Computed values

compound, space group, method, result, measured
AsCu3S4, "Pc, no. 7", hybrid DFT (HSE06), calculated E_g 0.0 eV, AsCu3S4 (phase not stated): band gap 1.24 eV (298 K)
AlNiTaW, "F-43m, no. 216", PET-OMat-S (machine-learned potential), bulk modulus B 185 GPa, -